## monoclinic Cu2Ga2SeTe3 in No. 5, valence-band holes
r2SCAN + spin-orbit coupling results
remark: The undoped crystal's own electrons and holes change the coefficient by 10 μV/K or more up to 10¹⁹ per cm³ at 900 K, and the second set's often at heavier doping and lower temperature too. Those values hang on the gap, and on giving electrons and holes the same relaxation time. r2SCAN usually makes a gap too narrow. HSE06 gives these bands a gap of 1.19 eV
Seebeck coefficient at 900 K and a carrier concentration of 1e+18 cm⁻³: 80 μV/K
Seebeck coefficient at 900 K and a carrier concentration of 1e+19 cm⁻³: 414 μV/K
Seebeck coefficient at 900 K and a carrier concentration of 1e+20 cm⁻³: 246 μV/K
Seebeck coefficient at 900 K and a carrier concentration of 1e+21 cm⁻³: 113 μV/K

## half-Heusler BiHfIr, mobile electrons
HSE06 + spin-orbit coupling results
Seebeck coefficient at 900 K and a carrier concentration of 1e+18 cm⁻³: -38 μV/K
Seebeck coefficient at 900 K and a carrier concentration of 1e+19 cm⁻³: -74 μV/K
Seebeck coefficient at 900 K and a carrier concentration of 1e+20 cm⁻³: -81 μV/K

## ScOCl in Pmmn, holes
HSE06 + spin-orbit coupling results
Seebeck coefficient at 900 K and a carrier concentration of 1e+18 cm⁻³: 856 μV/K
Seebeck coefficient at 900 K and a carrier concentration of 1e+19 cm⁻³: 658 μV/K
Seebeck coefficient at 900 K and a carrier concentration of 1e+20 cm⁻³: 460 μV/K
Seebeck coefficient at 900 K and a carrier concentration of 1e+21 cm⁻³: 266 μV/K

## orthorhombic KO7P2Y in No. 63, valence-band holes
HSE06 + spin-orbit coupling results
Seebeck coefficient at 900 K and a carrier concentration of 1e+18 cm⁻³: 830 μV/K
Seebeck coefficient at 900 K and a carrier concentration of 1e+19 cm⁻³: 632 μV/K
Seebeck coefficient at 900 K and a carrier concentration of 1e+20 cm⁻³: 434 μV/K
Seebeck coefficient at 900 K and a carrier concentration of 1e+21 cm⁻³: 238 μV/K